Calculated properties

| compound | symmetry | case | method | remark | result |
|---|---|---|---|---|---|
| α-quartz SiO2 | P3221 | C on O's site next to interstitial Li, net spin 2 μB at charge +1 and 1 μB at charge 0, in a metastable form at charge 0 | HISS | the pair isn't bound at some charges; such values missed their lab check | vertical emission energy for radiative electron capture at charge state +1 3.33 eV; vertical photoionisation energy for electron release from charge state 0 6.10 eV; photon energy of vertical emission on hole capture at charge 0, if radiative 2.87 eV; optical ionization energy (vertical) for hole detrapping from charge +1 5.65 eV |
| dissociation of adsorbed (CH₃)₂NNH₂ to adsorbed N(CH₃)₂ and NH₂ on the Mo(110) surface with PF₃ preadsorbed at a coverage of 3.6 nm⁻² | - | slab cell with a surface area of 1.12 nm² | harmonic transition-state theory on rev-vdW-DF2 | this method missed its lab check on clean surfaces' barriers; may be too fast, as any rise to the separated fragments isn't counted | log10(kf/s⁻¹) at 200 °C 9.5; log10(kf/s⁻¹) at 300 °C 10.2; log10(kf/s⁻¹) at 400 °C 10.7 |
| first transition state in the aqueous cleavage of the Si-O bond of Si(OH)2F-OH by water | - | 3 further explicit waters, in pure water, associative path; at this point: Si-O forms | B3LYP-D4/C-PCM | - | Si–O distance to the leaving group 1.646 angstrom; abs(ν_imag) 118 cm-1; internuclear distance of the nascent Si–O bond 2.307 angstrom; forming bond–leaving group bond angle 82 deg |
| ordinary Si-Si bond with 2 additional fluorine atoms close to the interface between SiO₂ and Si₀.₅Ge₀.₅(001) coherently strained to Si | - | located in Si₀.₅Ge₀.₅, interface 1 at a distance of 1.6 Å | TASK | one site in one model; one charge is only metastable; its depth differs with its charge; the same calculation in HSE06 missed its lab check | (+2/0) charge transition level above the VBM of Si₀.₅Ge₀.₅ -0.95 eV; (+1/0) charge transition level above the VBM of Si₀.₅Ge₀.₅ -1.15 eV |
| HfZrO4 | Pc | Al on Zr's site next to Y on Zr's site, an ordered alloy, in its lowest form at each charge | HSE06 | the pair may not be bound; its two charges lie on unlike sites or axes; not checked against measurements | (-2/0) level relative to the valence band maximum 1.47 eV; ∂(ε(0/-2) − E_VBM)/∂P -6 meV/GPa; pressure coefficient of the (0/-2) transition level relative to the conduction band, as depth below the CBM 16 meV/GPa |
| clean IrO₂(110) | - | etch step *Ir + *OH + HF(g) → *Ir-F + H2O(g) (HF turning OH into H2O; once the site has reacted with 1 HF), 1.20 nm² slab cell | rev-vdW-DF2//r2SCAN+rVV10 | not checked against measurements; other bonds change too | final-state energy before desorption, relative to the separated reactants -0.98 eV |
| monoclinic HfO₂(1̄11), hydroxylated with 2.3 nm⁻² terminal OH, 2.3 nm⁻² bridging OH and 2.3 nm⁻² H₂O | - | reaction O-H* + MgCp2 → O-Mg(C5H5)* + CpH (first ligand exchange), in-plane supercell area 1.31 nm² | rev-vdW-DF2//r2SCAN+rVV10 | not checked against measurements | reaction energy from separated reactants to separated products -1.30 eV; product-complex energy relative to the separated reactants (products adsorbed, not yet desorbed) -1.50 eV; desorption energy of the volatile product 0.20 eV |
| regular Ge-Ge bond with added N near the interface of GeO₂ on Ge(001) | - | in the germanium, 1.1 Å away from interface 1 | r2SCAN | one site in one model; the defect moves or rebonds away from this site; a nearby site is lower; a lower state of another sort isn't counted; includes a wider rearrangement of the stack; the same calculation in HSE06 missed its lab check | (+1/-1) charge transition level above the Ge VBM 0.18 eV |